At the RPBE//r2SCAN+rVV10 level, the reaction C5H7O2* + H2O → Hacac + OH* at a full inhibitor layer of acetylacetone (enol) (bound by Hacac → C5H7O2* + ½ H2; 2.5 per nm²) on bare Ru(0001) (1.57 nm² cell) (remark: r2SCAN+rVV10 missed its lab check on layers' densities and losses) shows a reaction energy to the adsorbed products, relative to the separated reactants of 0.27 eV, a reaction energy from the separated reactants to the separated products of -0.79 eV and a gaseous product desorption energy of -1.07 eV.
According to r2SCAN+rVV10, the reaction Si-O + H2O → Si-OH + H-O of one molecule with one Si-O bond in a-Na₂Si₂O₅ (single site picked for low TS energy, d(Si–O) = 1.57 Å, attacked Si coordination 4 O, leaving O coordination 1 Si + 3 Na, angles to the bond at that O = 92°, 100°, 147°) (remark: this method missed its lab check on reaction energies; a learned potential made the glass; other bonds change too; the search is unsure in glasses with a metal; the attacked bond doesn't fully break) has a net reaction energy E_rxn (reference: molecule in vacuum and empty glass matrix, negative values favorable) of -0.86 eV.
At the rev-vdW-DF2//r2SCAN+rVV10 level, the reaction [C5HF6O2]* + Ru(tmm)(CO)3 → [C5HF6O2]Ru(tmm)(CO)2* + CO (Ru(tmm)(CO)3 = tricarbonyl(trimethylenemethane)ruthenium) at a full inhibitor layer of hexafluoroacetylacetone (enol) (bound by Hhfac → C5HO2F6* + ½ H2; 2.7 per nm²) on Cu (111), bare (1.48 nm² periodic slab model) (remark: not checked against measurements) shows a reaction energy to the adsorbed products, relative to the separated reactants of 1.57 eV.
According to optB88-vdW//rev-vdW-DF2, the reaction Rh(acac)3* + O* → Rh(acac)2* + CH3C(O)2CHC(CH3)O* on Rh(111) (acac: acetylacetonate) (remark: this method puts whole depositions too far uphill) has a ΔE_rxn (species adsorbed separately) of -0.26 eV.
At the HSE06-D3(BJ)//r2SCAN+rVV10 level, the reaction O-H* + Ru(PhEt)(Et-chd) → O-Ru(PhEt)(Et-chd·H)* (Ru(PhEt)(Et-chd) = (1-ethyl-1,4-cyclohexadiene)(ethylbenzene)ruthenium) on amorphous SiO2 with 4.1 OH per nm² (1.45 nm² cell) (remark: not checked against measurements; one patch of a glass that a learned potential made; the slab has a lower form) shows a reaction energy to the adsorbed products, relative to the separated reactants of -1.41 eV.
According to PBE0-D3(BJ) on r2SCAN+rVV10 geometries, the reaction Si-O + H2O → Si-OH + H-O of one molecule with one Si-O bond in non-crystalline SiO₂ with 1 mol of OH per 6 mol of Si (simulation cell Si₃₆O₇₅H₆) (a single 1.62 Å bond, picked for its low product energy, between the attacked Si (bound to 4 O) and the leaving O (bound to 2 Si, bond angle 152°)) (remark: the same calculation in r2SCAN+rVV10 missed its lab check on reaction energies; the glass is a bond-switching model) has a net reaction energy E_rxn (reference: molecule in vacuum and empty glass matrix, negative values favorable) of -0.82 eV.
According to r2SCAN+rVV10//rev-vdW-DF2, CNC(CH₂)NC* → CH₂CNC* + CN* on Co/Si-terminated CoSi(100) (remark: not checked against measurements; the slab's lower magnetic state isn't used) has a ΔE_rxn (species adsorbed separately) of -0.30 eV.
According to RPBE//r2SCAN+rVV10, the reaction InCH3(g) + H* → InH(CH3)* (insertion in a surface bond) at a surface Ga atom on H-terminated GaN(0001) (75% H coverage of the top-layer atoms, lateral cell area 1.05 nm²) (remark: not checked against measurements; other bonds change too) has an E_rxn (product vs. separated reactants) of -1.00 eV.
According to r2SCAN+rVV10, the etch step (*Ge)(*Si)SiF2 → the surface without it + SiF2(g) (SiF2 leaving; once the site has reacted with 1 F2; Ge in place of one of the site's Si neighbours) on Si(100)-(2×1) slab fully F-capped at the dimers, one F per dimer atom (in-plane supercell area: 1.18 nm2) (remark: this method missed its lab check on desorption) has a reaction energy with the separated products as the final state of 3.15 eV and an energy change on desorption of the gaseous product of 0.42 eV.
According to r2SCAN+rVV10//rev-vdW-DF2, the reaction MoHO2F* + H* → MoO2F* + H2* on Mo(110) (remark: this method puts whole depositions too far uphill) has a ΔE_rxn (species adsorbed separately) of 0.92 eV.
According to r2SCAN+rVV10, the reaction Ru(tmm)(CO)3 → Ru(tmm)(CO)2* + CO (Ru(tmm)(CO)3 = tricarbonyl(trimethylenemethane)ruthenium) at a full inhibitor layer of acetylacetone (enol) (bound by Hacac + OH* → C5H7O2* + H2O; 3.1 per nm²), less one molecule per cell, on amorphous Ta2O5 with 4.7 OH per nm² (1.27 nm² cell) (remark: not checked against measurements; one patch of a glass that a learned potential made; the slab has a lower form) has a reaction energy to the adsorbed products, relative to the separated reactants of 0.46 eV and a reaction energy from the separated reactants to the separated products of 0.62 eV.
According to ωB97M-V//r2SCAN+rVV10, the ligand transfer F* + In(CH3)3 → CH3* + InF(CH3)2, which hands CH3 to a top Zn atom (originally bonded to 4 F and 1 O) on fluorinated wurtzite ZnO(10-10), with 11.9 F per nm² (1.34 nm² cell) (remark: not checked against measurements; the surface is metastable, as it has a lower form) has a ΔE_rxn (separated reactants → separated products, lowest-energy surface configuration found) of 0.20 eV.
According to HSE06-D3(BJ)//r2SCAN+rVV10, the reaction C2H2N3* + H* → triazole at a full inhibitor layer of 1,2,4-triazole (bound by triazole + NH2* → C2H2N3* + NH3; 3.4 per nm²) on a-Si₃N₄ with an areal density of 4.3 per nm² for NH₂ and 4.3 per nm² for NH (1.16 nm² periodic slab model) (remark: r2SCAN+rVV10 missed its lab check on layers' densities and losses; its edge-sharing tetrahedra may be unusually reactive; one patch of a glass that a learned potential made; the slab has a lower form) has a reaction energy to the adsorbed products of 1.74 eV, an overall reaction energy to the desorbed, non-interacting products of 3.88 eV and a gaseous product desorption energy of 2.13 eV.
According to rev-vdW-DF2//r2SCAN+rVV10, the reaction EtOH → OEt* + H* (by O-H scission; EtOH = ethanol) on amorphous HfO₂ surface bearing 6.7 OH groups per nm² (1.19 nm² periodic slab model) (remark: not checked against measurements; one patch of a glass that a learned potential made) has a reaction energy to the adsorbed products, relative to the separated reactants of -0.85 eV.
At the optB88-vdW//rev-vdW-DF2 level, the reaction CH3CH2I* → CH2CH2I* + H* on Ni(111) (remark: not checked against measurements) shows a ΔE_rxn (species adsorbed separately) of 0.82 eV.
According to r2SCAN on r2SCAN+rVV10 geometries, the reaction Si-O + CH3OH → Si-OCH3 + H-O of one molecule with one Si-O bond in OSG (SiCOH) with two methyl groups per three Si atoms (modeled as Si₂₇C₁₈O₄₅H₅₄) (scission of a representative 1.62 Å bond, with 3 O and 1 C around the attacked silicon and 2 Si subtending 150° at the leaving oxygen) (remark: the same calculation in r2SCAN+rVV10 missed its lab check on reaction energies; the glass is a bond-switching model) has a net reaction energy E_rxn (reference: molecule in vacuum and empty glass matrix, negative values favorable) of 0.48 eV.
At the r2SCAN+rVV10//rev-vdW-DF2 level, TiH(NH₂)* → TiH* + NH₂* on N/Ti-terminated TiN(100) (remark: this method puts whole depositions too far uphill) shows a ΔE_rxn (species adsorbed separately) of 1.83 eV.
According to r2SCAN+rVV10//rev-vdW-DF2, the step TiH(CH₃)Cl₂* + H* → Ti(CH₃)Cl₂* + H₂* on the Al-terminated γ-TiAl(110) surface (remark: this method puts whole depositions too far uphill; the energy of spin polarization is rev-vdW-DF2's; the slab's lower magnetic state isn't used) has a ΔE_rxn (species adsorbed separately) of 1.26 eV.
At the optB88-vdW//rev-vdW-DF2 level, the decomposition of surface-bound SiBr₃CH₃ to surface-bound SiBr₃ and CH₃ on silicon-terminated tetragonal MoSi₂(112) (remark: not checked against measurements) shows a ΔE_rxn (species adsorbed separately) of -1.18 eV.
At the r2SCAN+rVV10//rev-vdW-DF2 level, P2* -> 2 P* on Si-terminated TaSi₂(101̄2) (remark: not checked against measurements; the surface itself rearranges) shows a ΔE_rxn (species adsorbed separately) of -0.11 eV.
At the r2SCAN+rVV10 level, the reaction Ru(CO)3(tmm·H)* + H2 → Ru(CO)2(tmm·H)(H2)* + CO on amorphous TiO₂ surface with 4.1 OH groups per nm² after Ru(tmm)(CO)₃ reacts with O-H* to form O-Ru(CO)₃(tmm·H)* (1.46 nm² periodic slab model) (remark: not checked against measurements; one patch of a glass that a learned potential made) shows a reaction energy to the adsorbed products, relative to the separated reactants of 0.89 eV, a reaction energy from the separated reactants to the separated products of 1.08 eV and a gaseous product desorption energy of 0.19 eV.
At the RPBE//rev-vdW-DF2 level, the reaction Zn(Me-amd)(C2H5)* → Zn(C2H5)* + Me-amd* on Ir(111) (Me-amd: N,N'-dimethylacetamidinate) (remark: this method puts whole depositions too far uphill) shows a ΔE_rxn (species adsorbed separately) of -1.15 eV.
At the RPBE//rev-vdW-DF2 level, the reaction NH2* + NH* → NH3* + N* on Hf/N-terminated HfN(100) (remark: not checked against measurements; the program warned about an electronic state) shows a ΔE_rxn (species adsorbed separately) of 1.52 eV.
According to optB88-vdW//rev-vdW-DF2, the surface reaction CNH₂(ads) → CNH(ads) + H(ads) on the Mo/N-terminated (001) plane of β-Mo₂N (remark: not checked against measurements; the program warned about an electronic state) has a ΔE_rxn (species adsorbed separately) of 0.04 eV.
At the rev-vdW-DF2 level, the elementary step *Al(N(CH₃)₂)(Me-amd) → *Al(N(CH₃)₂) + *Me-amd on the Al/Co termination of CoAl(110) (Me-amd: N,N'-dimethylacetamidinate) (remark: this method puts whole depositions too far uphill) shows a ΔE_rxn (species adsorbed separately) of 0.18 eV.
According to optB88-vdW//r2SCAN+rVV10, the reaction O-H* + Ru(EtCp)2 → O-Ru(EtCp)* + EtCpH (Ru(EtCp)2 = bis(ethylcyclopentadienyl)ruthenium) at a full inhibitor layer of acetic acid (bound by AcOH + OH* → C2H3O2* + H2O; 3.4 per nm²), less one molecule per cell, on OH-terminated a-WO₃ (4.1 OH/nm²) as a model for tungsten native oxide (1.46 nm² periodic slab model) (remark: not checked against measurements; one patch of a glass that a learned potential made) has a reaction energy to the adsorbed products, relative to the separated reactants of -0.24 eV.
According to r2SCAN+rVV10//rev-vdW-DF2, the dissociation of TaNF₃* into TaNF₂* and F* on N-terminated ε-TaN(101̄1) (remark: this method puts whole depositions too far uphill) has a ΔE_rxn (species adsorbed separately) of -0.49 eV.
According to optB88-vdW//r2SCAN+rVV10, the reaction O-[C4H12NSi]* + HfCl4 → O-HfCl3* + [C4H12NSi]Cl at a full inhibitor layer of bis(dimethylamino)dimethylsilane (bound by SiMe2(NMe2)2 + H* → SiC4H12N* + C2H7N; 1.8 per nm²), less one molecule per cell, on amorphous Al₂O₃ surface bearing 7.2 OH groups per nm² (1.11 nm² periodic slab model) (remark: not checked against measurements; one patch of a glass that a learned potential made; the slab has a lower form) has a reaction energy to the adsorbed products, relative to the separated reactants of -1.06 eV and a reaction energy from the separated reactants to the separated products of 0.22 eV.
According to rev-vdW-DF2, the reaction NH₃* + Br* → NH₂* + HBr* on Si-terminated NbSi₂(101̄2) (remark: not checked against measurements) has a ΔE_rxn (species adsorbed separately) of 0.93 eV.
According to HSE06-D3(BJ)//r2SCAN+rVV10, the reaction Ru(dmbd)(CO)3 → Ru(dmbd)(CO)2* + CO (Ru(dmbd)(CO)3 = tricarbonyl(2,3-dimethylbutadiene)ruthenium) on hydroxylated (1̄11) surface of monoclinic ZrO₂, with 4.5 bridging OH groups per nm² (1.33 nm² periodic slab model) (remark: not checked against measurements) has a reaction energy to the adsorbed products, relative to the separated reactants of 0.14 eV, a reaction energy from the separated reactants to the separated products of 0.23 eV and a gaseous product desorption energy of 0.09 eV.
According to rev-vdW-DF2, the reaction Al(N(CH3)2)2(CH3)* → Al(N(CH3)2)2* + CH3* on Al-terminated Al3Ti(110) (remark: this method puts whole depositions too far uphill) has a ΔE_rxn (species adsorbed separately) of 0.33 eV.
At the RPBE//rev-vdW-DF2 level, the reaction AlH2(hfac)* → AlH2* + hfac* on Al-terminated θ-CuAl2(001) (hfac: hexafluoroacetylacetonate) (remark: this method puts whole depositions too far uphill; the surface itself rearranges) shows a ΔE_rxn (species adsorbed separately) of -0.13 eV.